DFT results

We ran HISS on the silicon-vacancy pair (Si_C–v_C) in 4H-carborundum (on the quasi-cubic site of C and the quasi-cubic site of C, net spin 1 μB at charge -1 and 0 μB at charge -2) (remark: the same atoms are lower as another defect; it has rearranged away from the named sites) and found that its ΔQ (-1/-2) is 6.92 amu^½ Å and its maximum atomic displacement between charge states -1 and -2 is 1.18 angstrom.

When silver on the indium site (Ag_In) in bixbyite diindium trioxide (space group Ia-3, No. 206) (on the In site with 6 O neighbours at a mean 2.19 Å, net spin 1 μB at charge +1 and 0 μB at charge 0, in a metastable form at charge +1) is calculated with DFT (r2SCAN), the ΔQ (+1/0) is 1.78 amu^½ Å and the maximum atomic displacement between charge states +1 and 0 is 0.17 angstrom.

When the O interstitial near the amorphous Al2O3/monolayer MoS2 interface (5.5 Å into the amorphous Al2O3 from interface 1, bonded to 2 Al + 1 O at charge +1, bonded to 3 Al at charge -2) is calculated with HSE06+D3(BJ) (remark: one site in one model; not converged with the cell's size; its depth differs with its charge; this method missed its lab check; includes rebonding), the ΔQ (0/-2) is 21.2 amu^½ Å.

When an N vacancy near the Si3N4/Al0.25Ga0.75N interface, polar faces of Al0.25Ga0.75N (1.4 Å into the Al0.25Ga0.75N from interface 1, the metal face, (0001), of Al0.25Ga0.75N against Si3N4, at a site bonded to 4 Ga) is calculated with hybrid DFT (HSE06) (remark: one site in one model; this method missed its lab check), the ΔQ (+3/+1) is 7.9 amu^½ Å.

We ran HISS on the hafnium-oxygen pair (Hf_In–O_i) in indium gallium zinc oxide (space group P2/m, No. 10) (with its cations ordered, on the In site with 6 O neighbours at a mean 2.19 Å, net spin 0 μB at charge +1 and 1 μB at charge 0, in a metastable form at charge +1) (remark: one charge is never the lowest (negative U)) and found that its ΔQ (+1/0) is 4.27 amu^½ Å and its maximum atomic displacement between charge states +1 and 0 is 0.32 angstrom.

We ran HISS on Mn on Zr's site in monoclinic ZrO2 (space group P21/c) (net spin 4 μB at charge +1 and 3 μB at charge 0) (remark: the spin is unsure) and found that its ΔQ (+1/0) is 2.92 amu^½ Å and its maximum atomic displacement between charge states +1 and 0 is 0.21 angstrom.

We ran hybrid DFT (HSE06) on Sn on Hf's site in HfSiO4 (space group I41/amd) (net spin 1 μB at charge -1 and 0 μB at charge -2) (remark: one charge is never the lowest (negative U)) and found that its ΔQ (-1/-2) is 2.13 amu^½ Å and its maximum atomic displacement between charge states -1 and -2 is 0.12 angstrom.

When the gold-selenium pair (Au_Si–Se_Si) in elemental silicon (net spin 2 μB at charge +1 and 1 μB at charge 0) is calculated with DD-r2SCAN (remark: the spin is unsure), the ΔQ (+1/0) is 2.52 amu^½ Å and the maximum atomic displacement between charge states +1 and 0 is 0.13 angstrom.

When interstitial In in zinc-blende InP (space group F-43m) (net spin 1 μB at charge +2 and 0 μB at charge +1) is calculated with hybrid DFT (HSE06), the ΔQ (+2/+1) is 1.65 amu^½ Å and the maximum atomic displacement between charge states +2 and +1 is 0.08 angstrom.

We ran hybrid DFT (HSE06) on extra O atom at an interstitial site near the amorphous ZrO2/amorphous SiO2 interface (0.8 Å into the amorphous ZrO2 from interface 1, bonded to 2 O at charge +2, bonded to 3 Zr at charge -2) (remark: one site in one model; the defect moves or rebonds away from this site; not converged with the cell's size; its depth differs with its charge; this method missed its lab check; includes rebonding) and found that its ΔQ (+2/0) is 20.9 amu^½ Å.

When the vacancy-hydrogen pair (v_N–H_i) in β-trisilicon tetranitride (on the N site with 3 Si neighbours at a mean 1.73 Å, net spin 0 μB at charge 0 and 1 μB at charge -1, in a metastable form at charge -1) is calculated with hybrid DFT (HSE06) (remark: one charge is never the lowest (negative U)), the ΔQ (0/-1) is 1.76 amu^½ Å and the maximum atomic displacement between charge states 0 and -1 is 0.22 angstrom.

We ran HISS on zinc on the yttrium site (Zn_Y) in bixbyite yttrium sesquioxide (on the Y site with 6 O neighbours at a mean 2.28 Å, net spin 1 μB at charge -2 and 0 μB at charge -3) (remark: it has rearranged away from the named sites; one charge is never the lowest (negative U)) and found that its ΔQ (-2/-3) is 3.71 amu^½ Å and its maximum atomic displacement between charge states -2 and -3 is 0.57 angstrom.